Computed values

We ran r2SCAN-D4//ωB97X-D3(BJ) on the gas-phase ligand exchange Pt(CH2CHCH2)2 + AlH3 → PtH(CH2CHCH2) + AlH2(CH2CHCH2) (remark: not checked against measurements; a lower saddle may exist) and found that its TS enthalpy at 298 K relative to separated reactants (singlet pathway, step 1 of 2) is -65.4 kJ mol⁻¹.